First-principles data

BaSrFe4O8 [P-31m] | r2SCAN+U | maximum magnetic moment on an individual atom: 3.65 μ_B | μ_0M_s: 0.00 T | energy of the lowest non-ferromagnetic order relative to the ferromagnetic state: -322 meV per magnetic atom
Nb7S12 [Pm] | PBE | cell volume per atom: 19 A^3/atom